With PBE+D3, we obtain for silicon dioxide (SiO2) (space group P6_322, #182) (remark: doubtful) a hole mass (harmonic mean over directions) of 1.706 m_e.
Calculations on cadmium metastannate (CdSnO3) (space group R32, #155) (+1.6% biaxial strain in the (11-20) plane, other dimensions held) with GGA-PBE (remark: doubtful) yield a hole mass (harmonic mean over directions) of 1.753 m_e.
With AM05, we obtain for yttrium monoaluminate (YAlO3) (space group Imma, #74) (-0.75% uniaxial strain along [001]) (remark: doubtful) a hole mass (harmonic mean over directions) of 1.006 m_e.
With GGA-PBEsol, we obtain for Y3In2Al3N8 (space group Cm, #8) a hole mass (harmonic mean over directions) of 0.729 m_e.
With GGA-PBE, we obtain for BCTSe (BaCu2SnSe4) (space group Ama2, #40) (-3% biaxial strain in the (001) plane, other dimensions held) (remark: doubtful) a hole mass (harmonic mean over directions) of 1.209 m_e.
Calculations on Mg3CdZn4O8 (space group Pm) (+2% uniaxial strain along [001], other dimensions held) with PBE+D4 yield a hole mass (harmonic mean over directions) of 0.665 m_e.
Calculations on sodium metagermanate (Na2GeO3) (space group Cmc2_1, #36) (-1.5% biaxial strain in the (001) plane) with r²SCAN (remark: doubtful) yield a hole mass (harmonic mean over directions) of 3.493 m_e.
Calculations on 10H-carborundum (space group P3m1, #156) (+2% uniaxial strain along [1-100]) with revPBE yield a hole mass (harmonic mean over directions) of 0.657 m_e. When unstrained SiC (4H, P63mc) is measured, the hole mass is 1 m_e (300 K).
With GGA-PBE, we obtain for YLuO3 (space group R32) (-1% biaxial strain in the (11-20) plane) (remark: doubtful) a hole mass (harmonic mean over directions) of 1.963 m_e.
With RPBE, we obtain for lanthanum zirconium oxide pyrochlore (+3% uniaxial strain along [001]) a hole mass (harmonic mean over directions) of 0.820 m_e.
Calculations on Pb3S2Se (space group I4/mmm) (+1.6% biaxial strain in the (001) plane) with GGA-PBE yield a hole mass (harmonic mean over directions) of 0.160 m_e, an energy relative to the unstrained cell of 5.307 meV/atom and a mean in-plane stress, positive in tension of 1.879 GPa.
With GGA-PBEsol, we obtain for a free-standing 2D crystal of chromium oxide bromide (CrOBr) a hole mass (harmonic mean over directions) of 0.535 m_e and a largest spin moment on one atom of 2.394 μB.
Calculations on InNO4 (space group P3221) with GGA-PBE (remark: doubtful) yield a hole mass (harmonic mean over directions) of 7.569 m_e.
Calculations on GeHfO4 (space group P-6m2) with GGA-PBEsol (remark: doubtful) yield a hole mass (harmonic mean over directions) of 2.721 m_e.
With LDA, we obtain for LaPb2NbO6 (space group Pmm2, #25) (remark: doubtful) a hole mass (harmonic mean over directions) of 0.959 m_e.
Calculations on Ge5SiN8 (space group I-4, #82) (+2% biaxial strain in the (001) plane) with GGA-PBEsol (remark: doubtful) yield a hole mass (harmonic mean over directions) of 1.462 m_e.
Calculations on In3GaSe4 (space group P3m1, #156) (-1% uniaxial strain along [0001]) with PBE+D3 (remark: doubtful: the gap is so narrow that the bands may be inverted) yield a hole mass (harmonic mean over directions) of 0.095 m_e.
Calculations on alpha-Si3N4 (space group P31c) (+0.8% biaxial strain in the (0001) plane) with vdW-DF-cx yield a hole mass (harmonic mean over directions) of 1.311 m_e.
Calculations on K6S2HCl (space group C2) with PBE+D4 (remark: doubtful) yield a hole mass (harmonic mean over directions) of 5.186 m_e.
Calculations on InGaScN3 (space group I4mm, #107) with GGA-PBE (remark: doubtful: the gap is so narrow that the bands may be inverted) yield a hole mass (harmonic mean over directions) of 0.638 m_e.
With GGA-PBEsol, we obtain for a sheet of WMoTe4 (-2% biaxial strain in its plane) a hole mass (harmonic mean over directions) of 0.601 m_e, an energy relative to the unstrained cell of 10.55 meV/atom and a mean in-plane stress, positive in tension of -2.441 N/m.
Calculations on Cs4RhCuC4 (space group P-3m1, #164) (+4.5% biaxial strain in the (11-20) plane) with vdW-DF (remark: doubtful) yield a hole mass (harmonic mean over directions) of 5.601 m_e.
Calculations on GeZrO4 (space group Cmmm, #65) with r²SCAN yield a hole mass (harmonic mean over directions) of 1.704 m_e, a shear modulus (Hill average) of 113.0 GPa, a Young's modulus (Hill average) of 290.9 GPa, a Poisson's ratio (Hill average) of 0.287 and a longitudinal speed of sound in a polycrystal of 8.179 km/s.
Calculations on CsLi2Cl3 (space group Cmcm) with r²SCAN (remark: doubtful) yield a hole mass (harmonic mean over directions) of 7.265 m_e.